DFT results

Compound; Space group; System; Theory; dNN(V–As) at q = 0 [angstrom]; V displacement from the ideal lattice site, charge state 0 [angstrom]; dNN(V–As) at q = -1 [angstrom]; V displacement from the ideal lattice site, charge state -1 [angstrom]
In3AlAs4; P-43m, no. 215; vanadium replacing In, alloy with ordered site occupancies; DD-RSH-CAM; 2.51; 0.01; 2.58; 0.16